DFT results

formula  symmetry  case  method  remark  result  expt.
triclinic AgHgInTe3  P1, no. 1  ordered, space group Cm, 71% unlike pairs  HSE  -  calculated band gap 0.41 eV  -
SrGa2P2  P63/mmc  -  r²SCAN  -  volume 22.4 Å³ per atom  -
tetragonal MnCo2Tl3  P4/mmm, no. 123  -  SevenNet-0 (machine-learned potential)  -  shear modulus (Hill average) 11.89 GPa; Young's modulus (Hill average) 33.88 GPa; elastic constant C11 86.88 GPa; elastic constant C12 64.44 GPa; elastic constant C13 67.94 GPa; elastic constant C33 111.3 GPa  -
tetragonal LaFeO3 (lanthanum iron oxide)  P4/mbm, no. 127  -  r²SCAN  -  net magnetic moment 0.94 μB per atom  LaFeO3 (orthorhombic perovskite, Pnma): saturation moment per atom = 0.0088 μB (single crystal, in a saturating field, weak ferromagnetic moment of canted antiferromagnet, bulk)
rhombohedral Ga4BP5  R3m, no. 160  -  HSE  -  volume 18.6 Å³ per atom  -
cubic NaCrF6  Fm-3m, no. 225  with the lattice vectors of NaMoF6  MS-PBEl  -  spin polarisation near the Fermi level 100 %; largest spin moment on one atom 1.107 μB  -
orthorhombic Sr3SnH2  Cmcm, no. 63  -  PET-OMat-S (machine-learned potential)  -  bulk modulus 29 GPa  -
orthorhombic Mg6CuGa  Amm2, no. 38  strained +2.25% in shear between [100] and [010]  GGA-PBEsol  doubtful: the k-mesh, or the interpolation on it, may be too coarse  density of states within about 0.2 eV of the Fermi level 0.293 states/eV per atom  -